{"compound": "regular Zn-O bonding site near the all-amorphous interface of Al2O3 on InGa3Zn2O8", "system": "1.6 Å into the amorphous InGa3Zn2O8 from interface 1, total charge 0, reaction: Zn-O + H2O → Zn-OH + H-O", "method": "HSE06", "remark": "one path at one site in one model; the bonds that change differ from those named; not checked against measurements", "ΔEIS vs. neutral site + H2O(g) [eV]": -0.28, "transition-state energy relative to the isolated neutral site and gas-phase H2O [eV]": 0.55, "energy of the final state with respect to the neutral site plus free H2O [eV]": 0.07}
{"compound": "methylated a-SiO2 (SiOCH model) with 2.8 Si-CH3 and 1.4 OH per nm²", "system": "reaction benzaldehyde → C7H6O(CH3)* (in which the surface's Si-C bond parts, with what it took from the surface in brackets), 1.45 nm² periodic slab model", "method": "r2SCAN+rVV10", "remark": "one patch of a glass that a learned potential made; the slab may have a lower form", "O–Si separation at the saddle point for the bond that forms [Å]": 1.81, "C-C separation at the saddle point (bond formed in the reaction) [Å]": 2.10, "dTS(Si–C) of the bond cleaved in the reaction [Å]": 2.19, "minimum possible magnitude of the transition state's imaginary frequency [cm⁻¹]": 725}
{"compound": "alpha-GaN", "system": "Re at the Ga position, overall spin moment 1 μB when the defect charge is +1, 0 μB when it is 0", "method": "r2SCAN", "remark": "one charge would lose its carrier to a band; this method missed its lab check", "(1+/0) CTL above the VBM [eV]": 2.38, "donor ionization energy (1+/0) [eV]": -0.02}
{"compound": "β-Si3N4", "system": "Se at the N position, N site in a shell of 3 Si, mean radius 1.73 Å, charge states +2 and +1 with net moments of 1 μB and 0 μB respectively, the +1 state being metastable", "method": "r2SCAN", "remark": "one charge would lose its carrier to a band; such energies were too low in their lab check", "vertical optical emission energy, conduction band to defect, charge +2 before capture [eV]": 4.40, "optical ionization energy (vertical) for hole detrapping from charge +2 [eV]": 0.59}
{"compound": "Si2N2O", "space_group": "Cmc21", "system": "vacancy of O next to interstitial H, charge -2, spin 1/2, about C1 symmetry", "method": "DD-PBE0 on HSE06 geometries", "total spin population on the H atoms [electrons]": 0.04, "total spin population on the N atoms [electrons]": 0.25, "total spin population on the O atoms [electrons]": 0.07, "total spin population on the Si atoms [electrons]": 0.64}
{"compound": "reaction CHBr2(g) → CHBr(g) + Br(g)", "method": "CCSD(T)//ωB97X-D3(BJ)", "remark": "not checked against measurements; a ground state's spin is unsure; spin-contaminated", "D_0 [eV]": 2.94}
{"compound": "Al(CH3)I2* on γ-TiAl(110) with Al termination", "method": "rev-vdW-DF2", "remark": "this method missed its lab check; some starts fell apart, so it may be short-lived", "adsorption energy (negative values indicate binding) [eV]": -1.91, "E_f (vs. Al(s), CH4(g), HI(g), H2(g)) [eV]": -3.20}
{"compound": "GaInZnO4", "space_group": "R3m", "system": "Pt at the Zn position, ordered cell, 1 × 10²⁰ defects per cm³, each with charge +2 and 2 unpaired electrons, no phonon scattering by free carriers", "method": "r2SCAN + T-matrix and Boltzmann transport", "remark": "this method missed its lab check on dopants that give free carriers; the defect's scattering is probably a little low; leaves out scattering by the defect's spin or reorientation; the real, disordered material conducts heat much less well", "lattice thermal conductivity perpendicular to the c axis at 300 K [W/mK]": 15.8, "c-axis lattice thermal conductivity κL at 300 K [W/mK]": 12.3}
{"compound": "Si(100)(2×1) with H–Si–Si–H dimers after replacement of H by Cl to a coverage of 6.8 × 10¹⁴ atoms/cm²", "system": "recoil ejection of SiCl from the surface, recoil group: whole SiCl, direction: outward normal, Si-Si bonds to surface: 3, depth of group's Si below highest atom: 1.94 Å, cell: 1.18 nm², temperature: 0 K", "method": "HSE06 on r2SCAN geometries", "remark": "the same calculation in r2SCAN missed its lab check on differences between elements' cohesive energies", "E_removal (neutral SiCl to infinite separation, unrelaxed) [eV]": 6.27}
{"compound": "free-standing (011) slab of polar orthorhombic (Pca21) Hf0.5Zr0.5O2 with 8 cation layers", "system": "2 Cl in place of one O at a substitution density of 1 per 37 Å² on each surface, polar axis [001], Hf and Zr occupying alternate planes, face polarity assigned from the original cut", "method": "one-shot HSE06 on r2SCAN+rVV10 orbitals and geometries", "remark": "not checked against measurements; the film left that phase as it relaxed, and what it became depends on the search; rough, as the bare film leaves this phase", "substitution energy per O replaced with 2 Cl, relative to the clean slab, with HCl as reactant and H2O as by-product (negative if exothermic) [eV]": -1.441}
{"compound": "gas-phase reaction GaMe2(CH2tBu) → GaMe2 + CH2tBu", "method": "a collision-limit estimate on PBE0-D3(BJ)", "remark": "not checked against measurements", "upper limit of log10 k∞ (k∞ in s⁻¹) at 200 °C": -12.6, "upper limit of log10 k∞ (k∞ in s⁻¹) at 300 °C": -6.9, "upper limit of log10 k∞ (k∞ in s⁻¹) at 400 °C": -3.0}
{"compound": "gaseous IrBr3", "system": "name: iridium tribromide", "method": "ωB97X-D3(BJ)", "mode 1 harmonic frequency (6 modes sorted low to high) [cm⁻¹]": 62, "mode 2 harmonic frequency (6 modes sorted low to high) [cm⁻¹]": 69, "mode 3 harmonic frequency (6 modes sorted low to high) [cm⁻¹]": 76, "mode 4 harmonic frequency (6 modes sorted low to high) [cm⁻¹]": 260, "mode 5 harmonic frequency (6 modes sorted low to high) [cm⁻¹]": 295, "mode 6 harmonic frequency (6 modes sorted low to high) [cm⁻¹]": 306}